With DFT (r2SCAN), we obtain for substitutional Zn on Ti sites at the (113) twin boundary in C54 TiSi2 (solute loading 1.4 atoms nm⁻², a the shortest axis, c the longest) (remark: not checked against measurements) a segregation energy at the most favourable site relative to the corresponding bulk TiSi2 site, negative if bound of -1.73 eV.